Simulation summary

formula & method & remark & result \\
\hline
Zn₀.₄₁Sn₀.₃₂Ga₀.₂₇O₁.₄₆ glass & r2SCAN meta-GGA & a learned potential made the glass & static dielectric constant 13.1 \\
La₀.₉Zr₀.₁O₁.₅₅ glass & r²SCAN+rVV10 & a learned potential made the glass & mass density ρ_m 6.058 g cm⁻³; E 74.1 GPa; average cation coordination number 6.22; average distance between bonded atoms 2.417 Å; formation energy per atom (E_form) -3.66 eV per atom \\
Sb₀.₅₁S₀.₄₉ glass & r²SCAN+rVV10 & a learned potential made the glass & mass density ρ_m 4.539 g cm⁻³; E 22.0 GPa; mean coordination number 2.58; average distance between bonded atoms 2.591 Å; formation energy per atom (E_form) -0.132 eV per atom \\
Ti₀.₅₅La₀.₂₆Te₀.₁₉O₁.₈₇ glass & r²SCAN with HSE06's shift & a learned potential made the glass & calculated Tauc band gap 3.75 eV; index of refraction at 633 nm 2.235 \\